Calculated properties

Au2CaBa (Fm-3m), (110) face, film thickness 8.0 Å by HSE06 hybrid DFT -> vacuum work function 2.45 eV
Co5Pd (P-3m1), (10-10) surface, 13.1 Å film by HSE06 hybrid DFT (remark: doubtful: the run may have ended in a false, metastable or unconverged electronic or spin state) -> vacuum work function 4.21 eV
Zn6La2Ge3 (P-62m), (10-10) face, film thickness 19.7 Å by DFT-LDA -> vacuum work function 3.38 eV
NiPd2Sc3 (P-3m1), (10-10) face, film thickness 7.9 Å by r2SCAN meta-GGA -> vacuum work function 3.31 eV